{"compound": "MoTa6PtLa8O32", "space_group": "P1", "method": "DFT (r2SCAN)", "magnetic moment [μB/atom]": 0.00}
{"compound": "HfS3", "space_group": "P2_1/m", "method": "a fit to the RPA's screening (on r2SCAN's bands)", "inverse range of the screening [Å⁻¹]": 1.34}
{"compound": "TcNiSi14N32", "space_group": "P-1", "method": "hybrid DFT (HSE06)", "calculated band gap [eV]": 2.28}
{"compound": "Al5Cu2Ni3", "space_group": "R-3m", "method": "DFT (r2SCAN)", "density [g/cm³]": 5.99, "energy above competing phases [meV/atom]": 19, "cohesive energy [eV/atom]": 4.48, "states at Fermi level [per eV per atom]": 0.27}
{"compound": "Cu5Mg9BeAl5Te20", "space_group": "I-4", "method": "r2SCAN+rVV10", "shear modulus [GPa]": 19, "Young's modulus [GPa]": 51}
{"compound": "Hf6Y5La2N15", "space_group": "Cm", "method": "DFT (r2SCAN)", "formation energy [eV/atom]": -1.89}
{"compound": "Ba3NSe", "space_group": "Cmcm", "method": "DFT (r2SCAN)", "calculated band gap [eV]": 0.00}
{"compound": "Cd2ZnTe3", "space_group": "Cc", "method": "HSE06 with spin-orbit coupling where it matters, averaged at 300 K, over all directions", "mean hole mass in HSE06 [mₑ]": 0.50}
{"compound": "HfLa2", "space_group": "I4/mmm", "method": "r2SCAN+rVV10", "formation energy [eV/atom]": 0.20}
{"compound": "Ti4Sc3Mn5O16", "space_group": "P1", "method": "r2SCAN+U", "formation energy [eV/atom]": -2.98}
{"compound": "WCu16Y7O32", "space_group": "P1", "method": "r2SCAN+U", "remark": "the magnetic order is undecided", "largest atomic moment [μB]": 0.63, "magnetisation [T]": 0.14, "lead of parallel spins over the best other order [meV per magnetic atom]": -3}
{"compound": "LiCu7Mo3O20Cl", "space_group": "Pm", "method": "r2SCANh", "remark": "the magnetic order is undecided", "largest atomic moment [μB]": 0.70, "magnetisation [T]": 0.03, "lead of parallel spins over the best other order [meV per magnetic atom]": -9}
{"compound": "CaBaSiO4", "space_group": "Pnma", "method": "DFT (r2SCAN)", "formation energy [eV/atom]": -3.28}
{"compound": "Sc2BaSe4", "space_group": "Pmmn", "method": "DFT (r2SCAN)", "bulk modulus [GPa]": 45}
{"compound": "Ni23Li2O24", "space_group": "P2/m", "method": "DFT (r2SCAN)", "largest atomic moment [μB]": 1.59, "magnetisation [T]": 0.05, "lead of parallel spins over the best other order [meV per magnetic atom]": -158}
{"compound": "Ca8(OH)14Te·H2O", "space_group": "P1", "method": "r2SCAN+rVV10", "volume [Å³/atom]": 11.8}